Computed values

1. trimanganese dinitride (space group I4/mmm, tetragonal): PBEsol+DMFT (remark: not the ground state) highest long-lived on-site d-electron moment in the paramagnetic (PM) phase 3.714 μB, max. instantaneous d moment 3.887 μB